At the LDA level, Sn substituting for Ta (site 2 of 2) in 6R-TaSe2 (R3m) (1 in 8) shows a density of states within about 0.4 eV of the Fermi level of 0.516 states/eV per atom. At the LDA level, Ga substituting for Zn in Mg4Zn3O7 (R3) (1 in 6) shows a calculated widest gap near the Fermi level of 2.372 eV and a calculated gap between filled and empty levels of 0.000 eV.